Computed values

Q: What does optB88-vdW//r2SCAN+rVV10 give for the reaction O-H* + Ru(EtCp)(dmpd) → O-Ru(dmpd)* + EtCpH (Ru(EtCp)(dmpd) = (2,4-dimethylpentadienyl)(ethylcyclopentadienyl)ruthenium) on amorphous TiO2 film surface with an areal OH density of 4.1/nm² (surface cell area 1.46 nm²) (remark: not checked against measurements; one patch of a glass that a learned potential made)?
A: The ΔE_r for forming the adsorbed products from the non-interacting reactants is -0.91 eV, the reaction energy from the separated reactants to the separated products is 0.80 eV and the energy cost of desorbing the volatile by-product is 1.71 eV.